Simulation summary

cordierite (Mg2Al4Si5O18), substitutional Li impurity at the Mg site by r2SCAN with HSE06 band edges (remark: further charges may be stable) => photoluminescence linewidth at room temperature for recombination of a conduction-band electron with the defect in charge state 0 0.86 eV
TaVO4 [P2/c], (010)-oriented surface, terminated by 2 O over V, from the bulk band edges by HSE06 => ionization potential 6.48 eV